Relaxed structures from a DFT study of these cases:
- an O vacancy with 2 N in place of 2 O beside it near the interface of amorphous SiO2 on amorphous InGaZnO4
- an O vacancy near the interface of amorphous SiO2 on amorphous InGaZnO4

They can include metastable forms and reference structures, such as a clean host or a free molecule. Learned potentials proposed many of the starting structures, and made any amorphous part.

A periodic cell (Ga20In20N2O147Si35Zn20, charge -1, net moment 1 μB), relaxed in r2SCAN:
244
Lattice="11 0 0 0 11 0 0 0 26.3236" pbc="T T T"
Si 9.046 10.006 0.107
O 4.546 10.285 0.134
O 6.551 1.911 0.393
O 9.68 0.481 0.5
O 1.547 7.276 0.524
Zn 8.616 2.141 0.562
Zn 0.3 5.709 0.578
Ga 6.067 0.186 0.748
O 4.414 3.639 0.685
In 5.145 5.84 0.906
O 1.894 9.922 1.026
O 9.39 5.97 1.105
O 6.405 7.535 1.14
O 9.518 8.989 1.235
In 0.656 0.535 1.403
O 1.103 4.449 1.901
In 8.338 7.453 2.012
O 9.06 3.171 2.122
Zn 2.992 3.826 2.129
Ga 1.255 8.396 2.074
O 6.167 10.782 2.501
Ga 10.742 3.514 2.763
O 4.346 5.427 2.755
O 2.906 8.388 2.948
Zn 4.78 9.347 2.863
O 0.428 1.81 3.003
O 0.108 7.286 3.086
O 6.096 2.865 3.169
O 0.632 10.025 3.229
O 3.694 10.887 3.399
Zn 7.926 2.472 3.499
O 3.329 2.74 3.64
Ga 5.634 4.525 3.801
O 8.18 8.524 3.781
O 7.123 5.654 3.9
Zn 3.812 6.971 3.918
Zn 7.511 10.308 3.868
In 5.078 1.258 4.024
Ga 2.301 10.007 4.112
O 8.658 0.838 4.23
Zn 0.796 5.838 4.2
O 5.266 8.191 4.405
O 10.498 4.36 4.46
In 10.724 0.624 4.673
In 10.099 8.241 4.684
O 2.519 6.06 4.987
Zn 6.956 7.375 5.036
Ga 2.659 2.24 5.233
In 8.525 4.887 5.337
O 6.297 10.938 5.308
O 1.783 0.617 5.389
O 4.909 4.627 5.505
O 7.38 3.134 5.605
O 2.624 9.077 5.675
O 8.783 6.903 5.831
O 10.486 9.877 5.806
O 4.339 1.88 5.999
O 0.313 7.007 6.041
Zn 5.169 9.371 6.009
O 10.172 1.836 6.338
In 7.979 1.187 6.367
O 1.954 3.559 6.394
Zn 10.957 3.606 6.443
Ga 3.287 4.977 6.357
Ga 2.003 7.561 6.518
Ga 5.744 3.5 6.763
O 6.329 7.933 6.998
O 9.536 4.749 7.286
In 2.072 10.501 7.253
Ga 10.059 6.636 7.425
O 3.156 6.444 7.456
O 4.319 10.142 7.588
Ga 4.591 0.968 7.723
O 6.229 1.826 7.652
O 6.668 4.911 7.702
Zn 10.074 9.839 7.684
O 8.179 10.56 7.681
O 4.092 3.921 7.943
Ga 7.588 8.83 7.98
O 1.639 8.623 8.174
O 2.817 1.258 8.271
O 9.292 8.11 8.291
Zn 10.425 1.643 8.385
Zn 5.678 6.596 8.369
O 8.581 2.222 8.504
Ga 2.459 3.047 8.456
O 0.397 10.992 8.473
Ga 8.03 4.018 8.62
O 0.426 6.154 8.717
O 0.611 3.244 8.787
Ga 6.949 1.418 9.42
In 2.318 6.971 9.399
O 4.393 7.632 9.522
Ga 10.81 4.705 9.633
O 5.121 0.693 9.713
O 6.881 9.006 9.685
In 4.812 9.605 9.777
O 6.698 3.262 9.948
Zn 4.923 4.116 9.87
O 8.977 4.94 9.935
Zn 0.971 9.656 9.969
O 3.195 3.058 10.267
O 6.244 6.018 10.457
O 3.459 5.585 10.604
O 2.876 10.122 10.755
O 10.342 10.325 10.832
O 7.724 0.671 10.935
In 3.163 1.135 10.944
In 8.413 9.579 10.943
O 1.389 8.019 11.086
Ga 7.92 5.843 11.218
O 0.545 4.997 11.313
Ga 4.765 6.735 11.332
O 9.77 2.541 11.409
Zn 2.371 4.271 11.529
O 8.942 7.311 11.667
Ga 10.569 0.911 11.776
In 7.737 2.69 11.817
O 1.273 1.607 11.933
O 4.756 8.495 12.065
In 0.135 6.919 12.332
O 5.702 2.529 12.368
Zn 10.586 3.848 12.59
O 7.602 4.668 12.612
In 2.678 8.953 12.72
O 7.562 9.45 12.854
O 3.589 1.121 13.047
O 4.541 5.723 13.104
O 9.912 0.075 13.362
O 2.159 6.881 13.399
Si 5.089 1.544 13.54
O 2.419 4.177 13.468
Ga 5.736 9.205 13.54
O 5.91 0.138 13.64
Zn 7.889 0.233 13.587
O 10.199 5.51 13.613
Zn 8.489 7.875 13.576
O 10.387 8.404 13.669
O 1.344 10.183 13.77
In 5.931 4.225 13.898
Si 3.079 5.633 13.904
In 1.875 2.019 13.964
O 8.19 2.104 13.987
O 10.836 2.699 14.134
Si 10.799 9.905 14.115
O 6.588 7.762 14.437
O 4.039 9.242 14.506
O 5.07 2.533 14.795
Si 9.437 2.55 14.948
Si 9.714 5.451 15.151
O 8.609 6.646 15.391
O 9.046 4.027 15.508
O 3.36 5.668 15.5
O 6.317 5.29 15.556
Si 6.954 6.725 15.639
O 10.275 10.03 15.665
O 2.057 2.007 15.952
O 10.997 5.687 16.087
Si 4.005 9.712 16.071
O 9.674 1.55 16.194
O 5.308 10.647 16.266
O 2.681 10.508 16.52
O 7.824 10.786 16.502
Si 9.431 0.012 16.627
Si 3.513 5.146 17.028
Si 2.412 1.005 17.131
O 4.299 3.759 17.083
O 6.623 7.381 17.079
O 4.202 8.473 17.076
Si 6.435 0.223 17.246
O 6.249 1.823 17.408
O 2.008 5.007 17.644
Si 0.485 5.548 17.606
Si 4.888 2.547 17.946
Si 5.216 7.509 17.88
O 3.727 1.421 18.005
O 4.386 6.134 17.981
O 9.884 10.751 18.148
O 1.212 0.952 18.217
O 0.419 7.054 18.217
O 10.477 4.585 18.446
O 6.35 10.567 18.727
Si 10.844 0.731 19.013
O 9.979 2.087 19.206
O 5.656 8.105 19.331
O 5.267 3.103 19.43
O 2.444 8.176 19.547
Si 10.216 3.595 19.702
Si 1.006 7.436 19.66
Si 5.748 9.637 19.895
O 3.002 4.053 20.331
O 4.212 9.987 20.304
O 0.16 0.079 20.45
O 1.201 6.06 20.466
O 0.016 8.436 20.463
O 0.525 3.545 20.634
O 8.961 4.086 20.626
Si 4.569 3.877 20.65
Si 3.185 8.857 20.826
O 5.155 5.376 20.863
Si 1.655 4.615 21.005
O 6.598 9.827 21.248
Si 0.462 9.755 21.31
O 3.894 7.672 21.68
O 2.035 9.606 21.688
O 4.752 3.028 22.017
Si 4.867 6.434 22.059
Si 8.627 3.998 22.209
O 6.315 7.035 22.417
O 7.324 3.095 22.494
O 1.799 4.759 22.582
O 10.662 9.857 22.691
Si 6.587 10.403 22.782
O 5.91 0.872 22.856
O 8.37 5.463 22.884
O 8.744 8.078 22.859
Si 5.91 2.472 22.995
O 9.935 3.43 22.983
O 8.165 10.633 23.138
Si 7.697 6.905 23.201
O 4.223 5.603 23.301
Si 9.284 9.508 23.419
Si 2.743 5.095 23.85
O 5.871 9.406 23.804
O 5.578 2.887 24.529
O 2.135 6.487 24.487
Si 10.255 3.526 24.568
N 2.745 3.767 24.846
O 7.417 6.928 24.814
O 0.357 2.413 24.985
O 9.593 9.469 25.001
O 10.576 5.022 25.127
O 2.654 9.118 25.108
Si 1.976 2.409 25.185
O 8.83 3.21 25.312
Si 2.597 7.55 25.596
In 5.977 8.482 25.597
In 8.453 5.313 25.753
N 2.318 0.983 25.961
O 4.169 7.228 25.998
Si 5.694 3.202 26.117
Si 2.907 10.395 26.135
O 6.582 4.582 26.317
O 7.396 10.128 26.282

A periodic cell (Ga20In20N2O147Si35Zn20, charge -2), relaxed in r2SCAN:
244
Lattice="11 0 0 0 11 0 0 0 26.3236" pbc="T T T"
O 6.488 4.365 0.143
Si 9.291 9.968 0.113
O 7.618 9.921 0.214
O 7.062 1.667 0.257
O 4.695 2.355 0.323
O 4.684 10.114 0.299
O 9.896 0.437 0.382
In 0.99 1.297 0.508
Zn 8.998 2.122 0.502
O 1.519 7.358 0.532
Zn 0.341 5.712 0.637
Ga 6.252 0.106 0.795
In 5.222 5.816 0.933
O 1.824 10.229 0.859
O 6.714 7.299 1.023
O 9.405 5.879 1.208
O 9.96 8.954 1.182
Ga 0.93 8.742 1.927
In 8.618 7.514 2.053
O 9.131 3.044 2.178
O 0.915 4.67 2.24
Zn 2.051 2.835 2.3
O 6.087 10.916 2.563
O 4.353 5.572 2.712
Zn 4.575 9.545 2.747
O 2.664 8.565 2.852
O 6 2.973 3.105
Ga 10.564 3.675 3.061
O 10.891 7.446 3.056
O 3.564 0.025 3.476
Zn 7.806 2.573 3.486
O 0.463 10.03 3.481
O 3.327 2.878 3.7
Zn 3.644 7.114 3.732
O 8.143 8.633 3.702
Ga 5.497 4.603 3.796
O 0.649 2.389 3.879
Zn 0.801 5.945 3.854
Zn 7.442 10.403 3.893
O 6.997 5.727 3.992
In 4.979 1.391 4.064
Ga 2.2 10.045 4.136
O 8.582 0.956 4.199
O 5.141 8.328 4.244
O 10.22 4.718 4.578
In 10.648 0.697 4.683
In 10.051 8.41 4.747
O 2.386 6.211 4.933
Zn 6.849 7.526 4.894
Ga 2.405 2.276 5.164
O 6.226 0.033 5.324
O 1.7 0.583 5.514
O 4.807 4.705 5.509
In 8.276 5.061 5.545
O 7.279 3.189 5.563
O 2.671 9.124 5.687
O 8.672 7.09 5.903
Zn 5.016 9.461 5.901
O 9.876 10.108 5.866
O 4.181 1.959 6.036
O 0.233 7.302 6.136
Ga 3.146 5.026 6.232
In 7.952 1.246 6.34
O 10.101 1.962 6.337
Zn 10.841 3.758 6.26
O 1.864 3.639 6.415
Ga 1.989 7.623 6.48
Ga 5.621 3.524 6.744
O 6.208 8.046 6.899
In 2.097 10.562 7.321
O 9.497 4.872 7.352
O 3.155 6.475 7.394
Ga 9.98 6.794 7.444
O 6.193 1.902 7.61
O 6.641 4.962 7.618
O 4.285 10.201 7.579
Ga 4.577 1.025 7.727
Zn 9.915 10.02 7.776
O 7.891 10.736 7.928
O 4.081 4.009 7.98
Ga 7.446 8.885 7.973
Zn 5.381 6.599 8.055
O 1.673 8.692 8.212
Zn 10.482 1.793 8.312
O 9.184 8.268 8.345
O 2.817 1.321 8.397
O 0.355 0.068 8.452
O 8.598 2.262 8.468
Ga 2.472 3.136 8.476
Ga 7.957 4.024 8.622
O 0.345 6.279 8.741
O 0.644 3.324 8.865
Ga 7.064 1.249 9.289
In 2.269 7.016 9.387
O 4.389 7.598 9.462
Ga 10.743 4.781 9.588
O 5.174 0.66 9.677
O 6.813 8.903 9.715
In 4.787 9.587 9.749
O 6.718 3.173 9.893
Zn 4.99 4.085 9.908
O 8.913 4.938 9.941
Zn 0.963 9.671 9.954
O 3.253 3.122 10.31
O 6.134 5.82 10.55
O 3.275 5.694 10.659
O 2.881 10.126 10.722
O 10.32 10.283 10.79
O 7.758 0.6 10.92
In 3.171 1.152 10.864
In 8.409 9.477 10.895
O 1.361 8.053 11.111
Ga 7.853 5.794 11.238
O 0.461 5.002 11.3
Ga 4.706 6.704 11.297
O 9.751 2.511 11.385
Zn 2.288 4.275 11.512
Ga 10.551 0.882 11.715
In 7.712 2.633 11.734
O 8.893 7.264 11.661
O 1.263 1.567 11.868
O 4.734 8.46 12.034
O 5.697 2.498 12.33
In 0.15 6.889 12.339
Zn 10.504 3.84 12.571
O 7.653 4.589 12.628
In 2.678 8.939 12.693
O 7.56 9.414 12.821
O 3.577 1.096 12.99
O 4.53 5.666 13.082
O 9.921 0.052 13.318
O 2.161 6.862 13.407
Zn 7.884 0.221 13.469
Si 5.076 1.506 13.492
O 2.381 4.154 13.456
Ga 5.745 9.164 13.497
O 5.897 0.1 13.594
Zn 8.494 7.849 13.561
O 10.384 8.388 13.639
O 10.242 5.492 13.653
O 1.354 10.168 13.746
In 1.858 1.984 13.906
In 5.939 4.178 13.861
Si 3.075 5.596 13.879
O 8.182 2.064 13.977
O 10.825 2.664 14.1
Si 10.806 9.89 14.075
O 6.603 7.705 14.391
O 4.062 9.197 14.486
O 5.068 2.485 14.754
Si 9.433 2.508 14.928
Si 9.741 5.417 15.181
O 8.629 6.611 15.397
O 9.071 3.988 15.512
O 6.336 5.244 15.523
O 3.386 5.631 15.473
Si 6.972 6.679 15.601
O 10.314 10.008 15.632
O 2.075 1.956 15.902
Si 4.036 9.654 16.051
O 9.684 1.516 16.182
O 0 5.66 16.155
O 5.358 10.555 16.269
O 2.725 10.472 16.495
O 7.869 10.71 16.507
Si 9.469 10.973 16.606
O 4.384 3.709 17.012
Si 3.579 5.084 16.981
O 6.634 7.356 17.03
Si 2.452 0.972 17.089
O 4.193 8.408 17.058
Si 6.484 0.149 17.239
O 6.299 1.752 17.375
O 2.092 4.908 17.615
Si 0.566 5.425 17.636
Si 5.235 7.457 17.843
Si 4.948 2.505 17.896
O 3.767 1.4 17.96
O 4.437 6.067 17.951
O 9.941 10.691 18.119
O 1.266 0.905 18.191
O 10.64 4.379 18.448
O 0.489 6.864 18.378
O 6.411 10.517 18.735
Si 10.923 0.622 19.009
O 10.076 1.964 19.31
O 5.691 8.041 19.29
O 5.344 3.092 19.363
O 2.51 8.04 19.605
Si 10.395 3.471 19.757
Si 1.099 7.262 19.805
Si 5.8 9.56 19.877
O 4.264 9.929 20.266
O 3.128 3.982 20.42
O 0.262 10.909 20.405
Si 4.713 3.854 20.625
O 9.177 4.073 20.639
O 0.105 8.279 20.577
O 0.69 3.411 20.712
O 1.332 5.942 20.699
O 5.265 5.368 20.822
Si 3.266 8.794 20.834
Si 1.798 4.47 21.182
O 6.646 9.664 21.241
Si 0.558 9.643 21.342
O 4.012 7.652 21.697
O 2.131 9.536 21.71
O 5.019 3.009 21.969
Si 4.991 6.415 22.034
Si 8.82 3.918 22.209
O 7.626 2.84 22.334
O 6.431 7.048 22.353
O 6.017 0.75 22.718
O 10.76 9.789 22.715
Si 6.185 2.337 22.845
O 2.022 4.507 22.768
O 8.345 5.34 22.819
Si 6.682 10.278 22.757
O 8.874 7.946 22.866
O 10.114 3.492 23.062
O 8.262 10.507 23.083
Si 7.781 6.802 23.163
O 4.383 5.599 23.294
Si 9.379 9.394 23.408
O 5.998 9.378 23.888
Si 2.967 5.067 23.973
O 5.981 2.769 24.392
O 2.268 6.447 24.526
Si 10.329 3.553 24.684
O 7.436 6.801 24.761
O 9.645 9.339 24.99
O 2.8 9.041 25.131
O 0.246 2.395 25.215
N 3.207 3.951 25.178
O 10.604 5.077 25.225
O 8.78 3.337 25.306
N 2.821 0.89 25.403
Si 3.385 2.417 25.648
Si 2.655 7.51 25.673
In 6.111 8.403 25.656
In 8.41 5.318 25.878
Si 6.107 2.854 25.993
O 4.238 7.204 26.104
Si 3.058 10.36 26.073

A periodic cell (Ga20In20N2O147Si35Zn20, charge +1, net moment 1 μB), relaxed in r2SCAN:
244
Lattice="11 0 0 0 11 0 0 0 26.3236" pbc="T T T"
O 7.377 9.864 0.04
O 6.398 4.432 0.101
Si 9.037 9.912 0.165
O 4.265 2.745 0.265
O 6.784 1.819 0.444
In 4.678 5.75 0.42
O 1.247 7.823 0.428
O 2.193 0.405 0.579
Ga 6.176 0.127 0.731
O 9.517 0.324 0.668
Zn 8.868 2.033 0.731
Zn 0.188 5.994 0.764
O 9.201 5.958 1.151
O 6.071 7.516 1.198
O 9.494 8.803 1.292
Ga 0.294 8.686 1.82
In 7.961 7.219 2.088
O 8.833 3.248 2.244
O 0.812 4.736 2.187
In 1.893 1.05 2.408
O 4.33 5.286 2.464
Zn 5.035 8.806 2.462
O 5.989 10.582 2.464
O 3.156 8.241 2.608
Ga 10.494 3.591 2.868
Zn 2.602 4.398 2.876
O 0.828 10.067 2.946
O 0.182 1.909 3.135
O 5.882 2.711 3.122
O 10.945 7.401 3.132
O 3.407 10.961 3.388
Zn 7.745 2.378 3.514
O 2.898 2.63 3.513
Ga 5.606 4.464 3.605
O 7.065 5.625 3.792
Zn 3.778 6.855 3.803
O 8.002 8.446 3.756
Ga 2.426 9.467 3.756
Zn 7.378 10.236 3.866
In 5.01 1.044 4.021
Zn 0.584 5.884 4.163
O 8.508 0.751 4.254
O 5.18 8.058 4.417
O 2.467 5.658 4.546
O 10.298 4.407 4.568
In 10.595 0.619 4.687
In 9.862 8.17 4.744
Zn 6.822 7.31 5.117
Ga 2.555 2.223 5.289
O 4.824 4.597 5.324
O 6.162 10.822 5.315
O 1.586 0.71 5.436
In 8.354 4.843 5.394
O 7.243 3.084 5.508
O 2.507 8.995 5.517
O 10.482 9.814 5.718
O 4.277 1.888 5.888
O 8.631 6.854 5.859
O 0.222 6.929 5.984
Zn 5.031 9.262 6.001
Ga 3.197 4.986 6.214
O 10.018 1.825 6.343
In 7.885 1.19 6.386
O 1.857 3.591 6.37
Zn 10.85 3.577 6.445
Ga 1.796 7.668 6.555
Ga 5.616 3.496 6.666
O 6.265 7.932 7.043
In 1.97 10.542 7.144
O 2.987 6.47 7.237
O 9.439 4.729 7.293
Ga 9.992 6.57 7.444
O 4.168 10.128 7.513
O 6.117 1.832 7.596
O 6.625 4.898 7.566
Zn 10.042 9.82 7.628
O 8.167 10.506 7.563
Ga 4.503 0.938 7.676
O 4.012 3.971 7.828
Ga 7.547 8.832 8.002
O 2.738 1.3 8.139
O 1.541 8.666 8.121
O 9.259 8.09 8.228
Zn 10.308 1.626 8.407
Ga 2.367 3.073 8.378
Zn 5.716 6.576 8.409
O 0.322 10.992 8.434
O 8.459 2.226 8.482
Ga 7.938 4.033 8.607
O 0.513 3.237 8.745
O 0.399 6.12 8.681
In 2.273 6.979 9.348
Ga 6.798 1.497 9.406
O 4.322 7.63 9.43
O 5.014 0.695 9.646
Ga 10.751 4.691 9.642
O 6.855 9.086 9.695
Zn 4.804 4.111 9.818
In 4.751 9.597 9.783
O 6.586 3.334 9.901
O 8.919 4.973 9.885
Zn 0.896 9.718 9.986
O 3.098 3.067 10.177
O 6.26 6.125 10.403
O 3.446 5.574 10.537
O 2.817 10.156 10.719
O 10.29 10.443 10.84
O 7.618 0.748 10.866
In 3.089 1.167 10.945
O 1.348 8.041 11.017
In 8.347 9.738 10.995
Ga 7.913 5.879 11.211
O 0.493 5.031 11.302
Ga 4.744 6.737 11.303
O 9.737 2.601 11.415
Zn 2.31 4.277 11.489
O 8.956 7.318 11.686
In 7.711 2.672 11.839
Ga 10.553 0.991 11.854
O 1.252 1.696 11.947
O 4.752 8.537 11.972
O 5.662 2.563 12.312
In 0.124 6.968 12.34
Zn 10.527 3.933 12.628
O 7.609 4.674 12.573
In 2.674 8.991 12.693
O 7.595 9.526 12.915
O 3.559 1.146 13.016
O 4.545 5.748 13.036
O 2.183 6.921 13.325
O 9.89 0.121 13.408
O 2.423 4.211 13.418
Si 5.066 1.567 13.487
Ga 5.744 9.226 13.484
O 5.9 0.174 13.588
Zn 8.512 7.911 13.571
O 10.338 5.577 13.739
O 10.408 8.464 13.685
O 1.353 10.247 13.702
Zn 7.867 0.232 13.92
In 5.928 4.24 13.874
Si 3.086 5.666 13.851
In 1.881 2.084 14.001
O 8.18 2.152 14.025
O 10.824 2.738 14.113
Si 10.827 9.965 14.126
O 6.563 7.723 14.311
O 4.053 9.274 14.435
O 5.045 2.55 14.742
Si 9.441 2.624 14.965
Si 9.753 5.526 15.25
O 3.361 5.691 15.443
O 8.613 6.713 15.36
O 9.054 4.099 15.514
O 6.344 5.298 15.513
Si 6.949 6.749 15.562
O 10.404 10.127 15.702
O 1.984 2.055 15.997
Si 4.03 9.745 16.008
O 9.73 1.656 16.223
O 5.385 10.611 16.206
O 7.901 10.882 16.296
O 10.899 5.739 16.353
O 2.741 10.595 16.436
Si 9.51 0.11 16.621
O 4.39 3.786 16.975
Si 3.549 5.139 16.964
O 6.588 7.447 16.963
O 4.154 8.492 16.999
Si 6.517 0.248 17.141
Si 2.424 1.038 17.144
O 6.277 1.834 17.328
O 2.073 4.879 17.599
Si 0.573 5.456 17.786
Si 5.194 7.547 17.792
Si 4.939 2.593 17.887
O 4.383 6.162 17.91
O 3.751 1.495 17.98
O 9.826 10.867 18.171
O 1.262 0.845 18.264
O 0.665 6.895 18.517
O 6.583 10.569 18.602
O 10.667 4.475 18.718
Si 10.919 0.624 19.117
O 5.696 8.159 19.207
O 5.354 3.219 19.329
O 10.231 2.019 19.567
O 2.679 8.23 19.605
Si 5.914 9.676 19.766
Si 1.404 7.269 19.887
Si 10.512 3.531 20.025
O 4.411 10.178 20.163
O 0.183 10.736 20.429
O 1.926 5.929 20.628
Si 4.921 3.915 20.707
O 5.112 5.53 20.756
O 0.391 8.111 20.828
Si 3.435 9.051 20.789
O 0.851 3.542 20.913
O 3.354 3.663 20.958
O 9.348 4.042 21.069
O 6.801 9.737 21.105
Si 2.046 4.496 21.363
Si 0.682 9.59 21.442
O 4.329 7.988 21.622
O 2.283 9.729 21.703
O 5.772 3.273 21.915
Si 5.115 6.625 21.947
O 6.687 6.84 22.278
O 6.218 0.777 22.712
Si 9.14 3.829 22.659
Si 6.809 10.263 22.65
O 10.902 9.686 22.843
Si 6.485 2.331 22.991
O 8.075 2.659 22.963
O 2.061 4.793 22.962
O 9.017 7.808 23.088
O 8.378 10.381 23.064
O 4.391 6.053 23.289
O 10.535 3.511 23.425
O 8.502 5.198 23.39
Si 7.851 6.736 23.358
Si 9.494 9.312 23.507
O 6.03 9.274 23.639
Si 2.957 5.68 23.983
O 2.143 7.054 24.361
O 5.907 2.732 24.462
N 3.181 1.487 24.656
O 7.307 6.826 24.913
Si 10.901 3.763 25.001
O 9.675 9.373 25.109
O 2.527 9.632 25.091
N 3.343 4.716 25.339
O 10.843 5.343 25.33
O 1.282 3.034 25.538
Si 2.966 3.033 25.468
In 5.904 8.502 25.493
Si 2.426 8.088 25.58
Si 3.154 0.043 25.682
O 9.495 3.275 25.746
In 8.416 5.125 25.789
O 3.966 7.657 26.049
Si 5.818 2.936 26.055
O 4.709 10.593 26.09

A periodic cell (Ga20In20N2O147Si35Zn20, charge +1, net moment 1 μB), relaxed in HSE06:
244
Lattice="11 0 0 0 11 0 0 0 26.3236" pbc="T T T"
O 6.41 4.439 0.048
O 7.421 9.879 0.028
Si 9.081 9.948 0.108
O 4.287 2.748 0.214
O 6.796 1.831 0.422
In 4.688 5.728 0.399
O 1.294 7.804 0.422
O 9.568 0.364 0.568
O 2.268 0.505 0.565
Ga 6.204 0.134 0.717
Zn 8.883 2.06 0.683
Zn 0.203 5.962 0.749
O 9.201 5.991 1.097
O 6.122 7.548 1.161
O 9.553 8.856 1.248
Ga 0.347 8.674 1.799
In 8.041 7.351 1.968
O 8.873 3.223 2.235
O 0.822 4.716 2.187
In 1.911 1.027 2.414
O 4.358 5.271 2.443
O 6.02 10.585 2.447
Zn 5.077 8.801 2.456
O 3.197 8.242 2.604
Ga 10.524 3.558 2.876
Zn 2.623 4.386 2.878
O 0.89 10.047 2.905
O 0.201 1.874 3.142
O 5.894 2.691 3.141
O 10.944 7.396 3.099
O 3.428 10.965 3.401
Zn 7.764 2.38 3.506
O 2.886 2.617 3.514
Ga 5.612 4.443 3.615
O 8.034 8.447 3.707
O 7.061 5.577 3.844
Zn 3.804 6.846 3.788
Ga 2.466 9.46 3.753
Zn 7.4 10.24 3.866
In 5.032 1.03 4.028
Zn 0.595 5.878 4.139
O 8.523 0.759 4.266
O 5.205 8.052 4.407
O 2.482 5.657 4.533
O 10.315 4.391 4.562
In 10.601 0.629 4.71
In 9.874 8.152 4.715
Zn 6.845 7.278 5.069
Ga 2.567 2.198 5.286
O 4.808 4.56 5.324
O 6.178 10.814 5.304
O 1.589 0.693 5.447
In 8.379 4.833 5.38
O 7.263 3.083 5.523
O 2.519 8.983 5.508
O 10.484 9.799 5.664
O 8.657 6.847 5.823
O 4.284 1.86 5.877
O 0.239 6.93 5.963
Zn 5.072 9.252 6.003
Ga 3.193 4.968 6.206
In 7.898 1.203 6.389
O 10.028 1.825 6.352
O 1.869 3.573 6.356
Zn 10.862 3.577 6.452
Ga 1.812 7.658 6.543
Ga 5.63 3.499 6.667
O 6.303 7.933 7.035
In 1.99 10.529 7.144
O 2.985 6.449 7.23
O 9.444 4.741 7.279
Ga 10.009 6.572 7.419
O 4.185 10.125 7.508
O 8.199 10.505 7.519
O 6.117 1.832 7.591
O 6.622 4.892 7.576
Zn 10.065 9.808 7.576
Ga 4.508 0.935 7.661
O 4.009 3.946 7.824
Ga 7.574 8.847 7.986
O 2.745 1.288 8.117
O 1.567 8.658 8.104
O 9.274 8.088 8.195
Zn 10.314 1.614 8.411
Ga 2.371 3.051 8.374
Zn 5.751 6.597 8.409
O 0.33 10.969 8.424
O 8.457 2.228 8.476
Ga 7.943 4.032 8.6
O 0.521 3.241 8.729
O 0.414 6.125 8.665
In 2.289 6.985 9.337
Ga 6.78 1.525 9.404
O 4.333 7.644 9.429
O 5.013 0.696 9.638
Ga 10.769 4.701 9.625
O 6.875 9.133 9.67
Zn 4.793 4.093 9.787
In 4.756 9.606 9.764
O 6.586 3.349 9.897
O 8.938 4.951 9.878
Zn 0.899 9.718 9.998
O 3.091 3.044 10.175
O 6.301 6.17 10.396
O 3.478 5.576 10.511
O 2.839 10.16 10.729
O 7.617 0.781 10.847
O 10.291 10.461 10.846
In 3.112 1.163 10.976
O 1.365 8.03 11.01
In 8.339 9.805 10.974
Ga 7.941 5.87 11.198
O 0.51 5.028 11.285
Ga 4.77 6.741 11.285
O 9.762 2.578 11.439
Zn 2.333 4.297 11.471
O 9 7.279 11.691
In 7.741 2.672 11.84
Ga 10.585 0.981 11.895
O 1.284 1.67 11.981
O 4.765 8.53 11.975
O 5.704 2.557 12.312
In 0.139 6.963 12.333
Zn 10.557 3.926 12.623
O 7.618 4.664 12.552
In 2.7 8.97 12.691
O 7.609 9.533 12.879
O 3.598 1.176 13.029
O 4.57 5.745 13.018
O 2.213 6.915 13.311
O 9.925 0.096 13.433
O 2.458 4.216 13.402
Si 5.112 1.576 13.491
Zn 8.532 7.916 13.541
Ga 5.768 9.228 13.474
O 5.931 0.177 13.598
O 10.372 5.564 13.734
O 10.426 8.444 13.69
O 1.379 10.193 13.705
Si 3.118 5.667 13.838
Zn 7.897 0.222 13.94
In 5.957 4.252 13.857
In 1.926 2.12 14.006
O 8.232 2.142 14.018
O 10.865 2.733 14.113
Si 10.858 9.933 14.14
O 6.616 7.75 14.321
O 4.091 9.284 14.432
O 5.106 2.568 14.734
Si 9.485 2.614 14.962
Si 9.786 5.517 15.241
O 3.393 5.686 15.427
O 8.648 6.698 15.351
O 9.1 4.086 15.514
O 6.371 5.316 15.482
Si 6.993 6.753 15.555
O 10.432 10.101 15.715
O 2.035 2.039 15.988
Si 4.073 9.745 16.005
O 9.775 1.64 16.212
O 5.423 10.611 16.214
O 10.932 5.744 16.337
O 7.937 10.888 16.303
O 2.787 10.587 16.447
Si 9.548 0.1 16.622
Si 3.581 5.146 16.95
O 4.411 3.787 16.969
O 6.637 7.435 16.964
O 4.204 8.482 16.977
Si 6.552 0.253 17.145
Si 2.466 1.032 17.141
O 6.306 1.835 17.331
O 2.105 4.905 17.584
Si 0.604 5.475 17.768
Si 5.239 7.542 17.777
Si 4.967 2.598 17.879
O 4.424 6.162 17.89
O 3.785 1.498 17.979
O 9.866 10.872 18.172
O 1.3 0.847 18.253
O 0.689 6.916 18.492
O 6.622 10.574 18.603
O 10.702 4.495 18.7
Si 10.958 0.641 19.105
O 5.731 8.162 19.19
O 5.382 3.229 19.315
O 10.271 2.039 19.538
O 2.705 8.238 19.588
Si 5.947 9.674 19.754
Si 1.422 7.29 19.863
Si 10.542 3.549 20
O 4.446 10.174 20.148
O 0.226 10.772 20.427
O 1.929 5.951 20.609
Si 4.94 3.922 20.688
O 5.149 5.531 20.747
O 0.413 8.144 20.791
Si 3.467 9.052 20.77
O 0.872 3.564 20.896
O 3.37 3.691 20.922
O 9.373 4.056 21.034
O 6.831 9.728 21.092
Si 2.065 4.521 21.338
Si 0.72 9.611 21.419
O 4.357 7.987 21.601
O 2.319 9.733 21.683
O 5.77 3.261 21.894
Si 5.144 6.629 21.93
O 6.713 6.85 22.259
Si 9.162 3.843 22.622
Si 6.848 10.266 22.628
O 6.258 0.777 22.678
O 10.941 9.694 22.819
O 8.092 2.679 22.915
O 2.092 4.818 22.933
Si 6.51 2.33 22.955
O 9.049 7.816 23.04
O 8.418 10.389 23.024
O 4.42 6.063 23.27
Si 7.888 6.747 23.324
O 10.552 3.52 23.39
O 8.533 5.212 23.353
Si 9.528 9.316 23.464
O 6.082 9.29 23.635
Si 2.988 5.691 23.962
O 5.944 2.72 24.428
O 2.187 7.066 24.351
N 3.212 1.484 24.607
O 7.354 6.839 24.878
Si 10.924 3.775 24.96
O 9.695 9.366 25.065
O 2.552 9.64 25.131
N 3.368 4.715 25.309
O 10.881 5.347 25.301
Si 2.984 3.03 25.426
O 1.303 3.038 25.485
In 5.941 8.508 25.474
Si 2.468 8.085 25.581
Si 3.193 0.061 25.674
O 9.51 3.307 25.703
In 8.431 5.139 25.75
Si 5.836 2.938 26.014
O 4.01 7.643 26.032
O 4.744 10.6 26.073
